Computed values

We ran PBEsol on the neutral rubidium vacancy in Bi$_2$Mg$_2$RbCs [P4mm] (24-atom cell, from the pure elements) and found that its defect formation enthalpy ΔH$_f$ is 1.6 eV.
When the neutral silver vacancy (next to 4 Ag, 5 Hf and 1 Pd) in Ag$_3$PdHf$_2$ [P4mm] (24-atom cell, from the pure elements) is calculated with r2SCAN, the defect formation enthalpy ΔH$_f$ is 1.4 eV.
We ran PBEsol on the neutral selenium vacancy (site 2 of 2) in Cu$_4$La$_4$O$_4$SSe$_3$ [P4mm] (32-atom cell, from the pure elements) and found that its defect formation enthalpy ΔH$_f$ is 2.7 eV.
We ran vdW-DF2 on the neutral calcium vacancy in Au$_3$YCa$_2$ [Cmmm] (24-atom cell, from the pure elements) (remark: doubtful: it includes the strain energy of another functional's geometry) and found that its defect formation enthalpy ΔH$_f$ is 1.6 eV.
When the neutral hafnium vacancy in Ir$_9$Hf$_2$Sc [P4/mmm] (24-atom cell, from the pure elements) is calculated with rMS-RPBEl (remark: doubtful: it includes the strain energy of another functional's geometry), the defect formation enthalpy ΔH$_f$ is 6.4 eV.
When the neutral hafnium vacancy (site 4 of 4) in TiHf$_7$C$_8$ [P4/mmm] (32-atom cell, from the pure elements) is calculated with HSE06 (remark: doubtful: it includes the strain energy of another functional's geometry), the defect formation enthalpy ΔH$_f$ is 10.5 eV.
When a neutral P vacancy (next to 2 Al and 2 In) in InAl7P3As5 [Cm] (48-atom cell, from the pure elements) is calculated with HSE06 (remark: doubtful: it includes the strain energy of another functional's geometry), the defect formation enthalpy ΔH$_f$ is 3.6 eV.
We ran vdW-DF2 on the neutral fluorine vacancy (site 5 of 6) in SnVBaF$_6$ [P1] (27-atom cell, from the pure elements) (remark: doubtful: it includes the strain energy of another functional's geometry) and found that its defect formation enthalpy ΔH$_f$ is 4.9 eV.
When a neutral Hf vacancy (site 2 of 2) in Hf2CSn [R3m] (28-atom cell, from the pure elements) is calculated with PBEsol, the defect formation enthalpy ΔH$_f$ is 4.3 eV.
When the neutral platinum vacancy (8-fold site) in Pt$_3$Mg$_5$ [P$\bar{1}$] (32-atom cell, Pt-rich) is calculated with PET-OMat-S (machine-learned potential), the defect formation enthalpy ΔH$_f$ is 1.9 eV.
When a neutral palladium-on-rhodium antisite defect in PdRh$_2$MgB [P4/mmm] (30-atom cell, from the pure elements) is calculated with r2SCAN, the defect formation enthalpy ΔH$_f$ is -0.4 eV.
We ran HSE06 on the neutral sulfur self-interstitial in Pb$_3$La$_5$S [P6$_3$/mcm] (36-atom cell, from the pure elements) (remark: doubtful: it includes the strain energy of another functional's geometry) and found that its defect formation enthalpy ΔH$_f$ is -2.0 eV.
We ran LAK on the neutral platinum self-interstitial in Al$_2$PtHf$_2$ [P4/mbm] (40-atom cell, from the pure elements) (remark: doubtful: it includes the strain energy of another functional's geometry) and found that its defect formation enthalpy ΔH$_f$ is -0.9 eV.
We ran PBEsol on the neutral silver self-interstitial in Cu$_3$Ag$_4$ [R3m] (28-atom cell, Ag-rich) and found that its defect formation enthalpy ΔH$_f$ is 2.1 eV.
When a neutral arsenic-on-indium antisite defect (next to 3 As and 1 P) in In$_3$P$_2$As [P6$_3$mc] (36-atom cell, from the pure elements) is calculated with PBEsol, the defect formation enthalpy ΔH$_f$ is 1.6 eV.
When the neutral molybdenum vacancy in MoTiBa$_2$O$_6$ [Fm$\bar{3}$m] (40-atom cell, from the pure elements) is calculated with vdW-DF3-opt2 (remark: doubtful), the defect formation enthalpy ΔH$_f$ is 3.6 eV.
When the neutral aluminum vacancy in Al$_2$CuY [C2/m] (36-atom cell, from the pure elements) is calculated with PBEsol, the defect formation enthalpy ΔH$_f$ is 2.1 eV.
When a neutral aluminum-on-arsenic antisite defect (site 1 of 5) in Al$_2$GaIn$_2$As$_5$ [Imm2] (30-atom cell, from the pure elements) is calculated with PBEsol (remark: doubtful), the defect formation enthalpy ΔH$_f$ is 3.0 eV.
When a neutral In-on-P antisite (next to 1 Ga and 3 In) in In2Ga2P3Sb [P1] (32-atom cell, from the pure elements) is calculated with PBEsol (remark: doubtful: it includes the strain energy of another functional's geometry), the defect formation enthalpy ΔH$_f$ is 2.1 eV.
When a neutral rhenium-on-niobium antisite defect (site 2 of 2) in ReWNb$_2$Se$_8$ [Pmm2] (24-atom cell, from the pure elements) is calculated with HSE06 (remark: doubtful: it includes the strain energy of another functional's geometry), the defect formation enthalpy ΔH$_f$ is 1.0 eV.
When the neutral nickel vacancy in NiPd$_3$Si$_4$ [Pm] (32-atom cell, from the pure elements) is calculated with HSE06 (remark: doubtful: it includes the strain energy of another functional's geometry), the defect formation enthalpy ΔH$_f$ is 2.0 eV.
When the neutral oxygen vacancy (3-fold site) in Bi$_2$AgPtO$_6$ [R3] (30-atom cell, from the pure elements) is calculated with r2SCAN (remark: doubtful: it includes the strain energy of another functional's geometry), the defect formation enthalpy ΔH$_f$ is 1.6 eV.
When a neutral Zn-on-Cu antisite in CaCu2Zn3 [P6/mmm] (36-atom cell, from the pure elements) is calculated with r2SCAN, the defect formation enthalpy ΔH$_f$ is -0.1 eV.
When the neutral antimony vacancy (5-fold site) in AgPd$_4$La$_2$Sb$_3$ [P$\bar{4}$m2] (30-atom cell, from the pure elements) is calculated with HSE06 (remark: doubtful: it includes the strain energy of another functional's geometry), the defect formation enthalpy ΔH$_f$ is 2.6 eV.
When the neutral yttrium vacancy in Pt$_5$YAs [P4/mmm] (28-atom cell, from the pure elements) is calculated with r2SCAN, the defect formation enthalpy ΔH$_f$ is 5.5 eV.
When the neutral iridium vacancy in IrLaCa [Pnma] (24-atom cell, from the pure elements) is calculated with HSE06 (remark: doubtful: it includes the strain energy of another functional's geometry), the defect formation enthalpy ΔH$_f$ is 1.8 eV.
We ran SevenNet-l3i5 (machine-learned potential) on neutral carbon at an interstitial site in Ni$_7$B$_3$ [P6$_3$mc] (40-atom cell, Ni-rich) and found that its defect formation enthalpy ΔH$_f$ is 2.2 eV.
When a neutral palladium-on-zirconium antisite defect in PdZrSi [Pnma] (24-atom cell, from the pure elements) is calculated with r2SCAN, the defect formation enthalpy ΔH$_f$ is 2.3 eV.
We ran PBEsol on a neutral S vacancy (site 3 of 3) in Ni2GaS3 [Cc] (36-atom cell, from the pure elements) and found that its defect formation enthalpy ΔH$_f$ is 2.6 eV.
When a neutral zinc-on-cadmium antisite defect (site 3 of 3) in ZnCd$_3$SSe$_3$ [Pm] (32-atom cell, from the pure elements) is calculated with HSE06, the defect formation enthalpy ΔH$_f$ is -0.1 eV.
When the neutral magnesium vacancy (next to 10 Mg, 1 Si and 1 Zn) in ZnMg$_{14}$Si [P$\bar{6}$m2] (32-atom cell, from the pure elements) is calculated with PET-OMat-S (machine-learned potential), the defect formation enthalpy ΔH$_f$ is 0.7 eV.
When the neutral tellurium vacancy (site 3 of 3) in AuPd$_3$Te$_8$ [C2/m] (36-atom cell, from the pure elements) is calculated with PBEsol, the defect formation enthalpy ΔH$_f$ is 1.5 eV.